Calculated properties

formula & space group & method & E$_{hull}$ [meV atom⁻¹] & E$_{coh}$ per atom [eV atom⁻¹] & ρ$_{calc}$ [g cm⁻³] \\
\hline
La$_{2}$GeBr$_{2}$ & No. 164 & r²SCAN+rVV10 & 0.0 & 4.83 & 5.09 \\